Calculated properties

We ran PBE on NaTlO₂ (#166) and found that its mean atomic volume is 14.1 Å³/atom.

We ran r2SCAN+rVV10 on CsNbBr₆ (#15) and found that its bulk elastic modulus is 15 GPa.

When CsTl₂Br₂Cl (#139) is calculated with r2SCAN, the net spin moment is 0.00 μ_B/atom.

We ran r2SCAN+U on Na₂Lu₂FeO₅ (#1) and found that its maximum local magnetic moment is 3.30 μ_B and its min(E_non-FM) − E_FM is -70.6 meV per magnetic atom.

When Tl₂HgSnTe₄ (#121) is calculated with r2SCAN+rVV10, the volumetric mass density is 7.90 g/cm³, the formation energy ΔE_cp relative to the most competing phases is -17 meV atom⁻¹ and the crystal binding energy relative to isolated atoms is 2.66 eV/atom.

When LiAlO2 (R-3m) is calculated with r2SCAN, the E_form is -2.93 eV/atom. Measurements on LiAlO2 (phase not stated) find a formation enthalpy of -1189.6 kJ/mol (298 K).

We ran r2SCAN+rVV10 on RbAlSb2 (P42/ncm) and found that its E_form is -0.41 eV/atom.

When MgTiNb₂S₆ (#8) is calculated with r2SCAN, the net spin moment is 0.00 μ_B/atom.

We ran HSE06 on BaAgTeF (#129) and found that its theoretical direct gap E_g^dir is 2.52 eV.

When Fe₃B (#121) is calculated with PBE, the net spin moment is 1.40 μ_B/atom.

When K₄CdP₂ (#166) is calculated with r2SCAN, the E_form is -0.47 eV/atom.

We ran RPBE on SrInGaO4 (Pnma) (compare: mixture) and found that its volume calculated with the RPBE functional is 15.99 Å³/atom and its ΔE_f (RPBE) is -1.951 eV/atom.

We ran r2SCAN on Ho₅In₃ (#127) and found that its volumetric mass density is 8.60 g/cm³, its formation energy ΔE_cp relative to the most competing phases is 64 meV atom⁻¹ and its DOS(E_F) is 0.62 per eV per atom.

When BaPbBr₄ (#31) is calculated with r2SCAN+rVV10, the volumetric mass density is 5.71 g/cm³, the formation energy ΔE_cp relative to the most competing phases is 2 meV atom⁻¹ and the crystal binding energy relative to isolated atoms is 3.68 eV/atom.

When OsSbSe (#14) is calculated with HSE06, the theoretical direct gap E_g^dir is 1.93 eV.

We ran r2SCAN on MoFeP (Pnma) and found that its shear elastic modulus is 154 GPa and its Young's modulus E is 391 GPa.

We ran PBE on Zn₂MnO₄ (#74) and found that its maximum local magnetic moment is 2.43 μ_B, its μ_0M_s is 0.00 T and its min(E_non-FM) − E_FM is -13 meV per magnetic atom.

When YZn₉ (#191) (non-spin-polarized) is calculated with r2SCAN, the mean atomic volume is 15.8 Å³/atom.

We ran r2SCAN+U on Co₂V₂O₇ (#15) and found that its net spin moment is 0.00 μ_B/atom.

When AgCa2F7 (P-1) is calculated with r2SCAN, the first-stage gravimetric F₂ release capacity is 5.9 %.

We ran r2SCAN+rVV10 on BaHg₃Se₄ (#23) and found that its net spin moment is 0.00 μ_B/atom.

When NaSnN (#186) is calculated with HSE06, the theoretical direct gap E_g^dir is 2.13 eV.

We ran r2SCAN on K₂SiO₃ (#63) and found that its net spin moment is 0.00 μ_B/atom.

When KMnCl₃ (#62) is calculated with r2SCAN+U, the maximum local magnetic moment is 4.49 μ_B, the μ_0M_s is 0.00 T and the min(E_non-FM) − E_FM is -31 meV per magnetic atom. Experiment gives KMnCl3 (Pnma) an ordered moment of 3.78 μB (β, for Mn, spiral magnetic structure).